crystal	case	functional	remark	result
amorphous Ga-Zn mixed oxide with a molar Ga-to-Zn ratio of 2:1	Ga atom (bonded to 5 O; to 4 O without the defect; 2.85 Å from the defect) at interstitial H (charge -1; as H on metal; nearest metals Zn at 1.7 Å, Ga at 1.7 Å, Ga at 2.8 Å, Ga at 3.0 Å and Ga at 3.4 Å)	LAK on r²SCAN geometries	such values missed their lab check; a learned potential made the glass; usually not the lowest form at this charge	quadrupole coupling C_Q of ⁷¹Ga 24.7 MHz
amorphous Ga-Zn oxide (Ga:Zn = 1:1)	Ga atom (bonded to 4 O; to 5 O without the defect; 2.09 Å from the defect) at an O vacancy (charge +2; the missing O was bonded to 2 Ga and 1 Zn; nearest metals Ga at 2.0 Å, Ga at 2.1 Å, Zn at 2.1 Å, Ga at 2.2 Å and Ga at 3.2 Å)	HSE06 on r²SCAN geometries	such values missed their lab check; a learned potential made the glass; includes a lasting rearrangement of the glass	quadrupole coupling C_Q of ⁷¹Ga -17.6 MHz
amorphous In-Ga oxide (In:Ga = 1:1)	Ga atom (bonded to 4 O; 3.93 Å from the defect) at an O vacancy with one H 3.4 Å away (charge -1; as H on metal; the missing O was bonded to 3 In and 1 Ga; the metals nearest to the vacant site are In at 1.5 Å, In at 2.0 Å, Ga at 2.2 Å, In at 3.3 Å and Ga at 3.6 Å)	HSE06 on r²SCAN geometries	such values missed their lab check; a learned potential made the glass; metals trap two of the electrons, and in HSE06 such forms are almost never as stable as charge +1	quadrupole coupling C_Q of ⁷¹Ga -11.5 MHz
a-In–Ga–Zn–O with cation ratio In:Ga:Zn = 3:1:2	Ga atom (bonded to 4 O; 3.92 Å from the defect) at an O vacancy (charge 0; the missing O was bonded to 3 In; nearest metals In at 1.9 Å, In at 1.9 Å, In at 2.3 Å, Zn at 3.5 Å and Zn at 3.5 Å)	DFT-r2SCAN	such values missed their lab check; a learned potential made the glass	quadrupole coupling C_Q of ⁷¹Ga 9.6 MHz; field-gradient asymmetry η 0.85
a-In–Ga–Zn–O with cation ratio In:Ga:Zn = 2:3:1	Ga atom (bonded to 4 O; 2.70 Å from the defect) at interstitial H (charge -1; as a hydroxyl; nearest metals Zn at 2.4 Å, In at 2.5 Å, In at 2.5 Å, Ga at 2.7 Å and Ga at 2.7 Å)	DFT-r2SCAN	such values missed their lab check; a learned potential made the glass; metals trap two of the electrons, and in HSE06 such forms are almost never as stable as charge +1	quadrupole coupling C_Q of ⁷¹Ga 11.6 MHz; field-gradient asymmetry η 0.64
a-In–Ga–Zn–O with cation ratio In:Ga:Zn = 1:1:2	Ga atom (bonded to 4 O; 3.48 Å from the defect) at interstitial H (charge -1; as H on metal; nearest metals Zn at 1.6 Å, Ga at 1.7 Å, Ga at 3.5 Å, In at 3.5 Å and In at 3.6 Å)	LAK on r²SCAN geometries	such values missed their lab check; a learned potential made the glass; usually not the lowest form at this charge	quadrupole coupling C_Q of ⁷¹Ga 19.9 MHz
a-In–Ga–Zn–O with cation ratio In:Ga:Zn = 1:4:1	Ga atom (bonded to 4 O; 3.80 Å from the defect) at interstitial H (charge -1; as H on metal; nearest metals Ga at 1.7 Å, Zn at 1.9 Å, Ga at 2.5 Å, Ga at 2.6 Å and Ga at 3.2 Å)	HSE06 on r²SCAN geometries	such values missed their lab check; a learned potential made the glass; usually not the lowest form at this charge	quadrupole coupling C_Q of ⁷¹Ga 18.0 MHz
a-In–Ga–Zn–O with cation ratio In:Ga:Zn = 3:1:1	Ga atom (bonded to 4 O; 3.63 Å from the defect) at interstitial H (charge -1; as a hydroxyl; nearest metals Ga at 2.4 Å, Zn at 2.5 Å, In at 2.6 Å, In at 2.8 Å and In at 2.9 Å)	HSE06 on r²SCAN geometries	such values missed their lab check; a learned potential made the glass; it may ionize in a larger cell; metals trap two of the electrons, and in HSE06 such forms are almost never as stable as charge +1; includes a lasting rearrangement of the glass	quadrupole coupling C_Q of ⁷¹Ga -21.9 MHz